Computed values

formula & case & theory & remark & result \\
\hline
adsorbate-free RuAl(110) & ordered monolayer of the amine C8H19N (R-NH2 → RNH2*, R = octyl), 3.19 molecules/nm², 2 per cell & r2SCAN+rVV10 on rev-vdW-DF2 geometries & not checked against measurements; r2SCAN+rVV10's magnetism here may be an artefact & average reaction energy per adsorbate (uncoated surface and gas as reference, negative = favourable) -1.81 eV; surface work function prior to functionalisation 4.82 eV \\
bare (111)-oriented aluminum surface & ordered monolayer of the alkyne C10H18 (R-C≡CH → RCC* + ½ H2, R = octyl), 4.84 molecules/nm², 1 per cell & r2SCAN+rVV10 on rev-vdW-DF2 geometries & not checked against measurements; a thicker slab binds a little more weakly & average reaction energy per adsorbate (uncoated surface and gas as reference, negative = favourable) -1.06 eV \\